{"formula": "BiBO3", "sg": "P21/c", "xc": "DFT (r2SCAN)", "shortest B–O distance [angstrom]": 1.37, "shortest Bi–O distance [angstrom]": 2.17}
{"formula": "Ba₂GaPSn", "sg": "P2₁/m", "xc": "r²SCAN+rVV10", "shortest Ga–P distance [angstrom]": 2.28, "shortest Ga–Sn distance [angstrom]": 2.70, "shortest Ba–P distance [angstrom]": 3.08}